We ran HSE06 on trigonal SrLaAg2Bi2 [No. 164] and found that its B0 is 45 GPa.

We ran MACE-MPA-0 (machine-learned potential) on tetragonal TiVCN [No. 99] and found that its B0 is 267 GPa.

We ran PBEsol on cubic In4SbP3 [No. 215] and found that its B0 is 58 GPa.

When triclinic SrCuAgPbSSe3 [No. 1] is calculated with MACE-MPA-0 (machine-learned potential), the B0 is 32 GPa.

When trigonal Nb4V2Mo3 [No. 164] is calculated with PBEsol, the B0 is 216 GPa.

When SrAg2S2 [P-3m1] is calculated with r²SCAN, the B0 is 61 GPa.

When tetragonal MgPdZn2 [No. 123] is calculated with SevenNet-0 (machine-learned potential), the B0 is 102 GPa.

We ran PBEsol on SrCu2 [I41/amd] and found that its B0 is 54 GPa.

When cubic FrCdI3 [No. 221] is calculated with PBEsol, the B0 is 23 GPa.

When orthorhombic Mg3CdO4 [No. 65] is calculated with PBEsol, the B0 is 152 GPa.

When MgNi2Al [P4/mmm] is calculated with HSE12s, the B0 is 120 GPa.

When tetragonal NaGaGeO4 [No. 82] is calculated with LDA (remark: doubtful: it relaxed to a cell whose proportions differ from the given one's by over 8%), the B0 is 45 GPa.

When tetragonal Zr2FeRh [No. 123] is calculated with MACE-MPA-0 (machine-learned potential), the B0 is 141 GPa.

We ran PET-OMat-S (machine-learned potential) on tetragonal HfZr4Zn3 [No. 123] and found that its B0 is 102 GPa.

When half-Heusler MgPtSb [F-43m] is calculated with PET-OMAD-S (machine-learned potential), the B0 is 95 GPa.

When cubic Zr4Rh4Bi3Sb [No. 215] is calculated with PBEsol, the B0 is 141 GPa.

We ran r²SCAN on trigonal SnSiC [No. 164] and found that its B0 is 101 GPa.

When tetragonal TiHfIr2 [No. 123] is calculated with PBEsol, the B0 is 237 GPa.

We ran PBEsol on hexagonal ZrTaAlC [No. 187] and found that its B0 is 168 GPa.

When orthorhombic Cs2Rb3AgO2Te [No. 25] is calculated with GAM, the B0 is 18 GPa.

When trigonal YAlSi2 [No. 164] is calculated with PBEsol, the B0 is 87 GPa.

We ran PET-OMat-S (machine-learned potential) on hexagonal HfTiCu4Al2 [No. 187] and found that its B0 is 130 GPa.

When tetragonal TaTiRh4Al6 [No. 139] is calculated with PBEsol, the B0 is 180 GPa.

When Ba2ScSnO6 [Fm-3m] is calculated with LDA, the B0 is 152 GPa.

When tetragonal AuGaTe2 [No. 122] is calculated with PBEsol, the B0 is 55 GPa.

When rhombohedral AuInS2 [No. 166] is calculated with r²SCAN, the B0 is 69 GPa.

We ran MACE-MPA-0 (machine-learned potential) on orthorhombic Ga2In2As3Sb [No. 42] and found that its B0 is 51 GPa.

We ran MACE-MPA-0 (machine-learned potential) on rhombohedral InGa3Ge4O14 [No. 166] and found that its B0 is 177 GPa.

When tetragonal Mg2AgGaTe4 [No. 121] is calculated with LDA, the B0 is 45 GPa.

When cubic NbRuAs [No. 216] is calculated with PBEsol, the B0 is 202 GPa.

When trigonal ZrTi5O3 [No. 157] is calculated with PBEsol, the B0 is 190 GPa.

When tetragonal Cs3Au2Br [No. 123] is calculated with MACE-MPA-0 (machine-learned potential), the B0 is 12 GPa.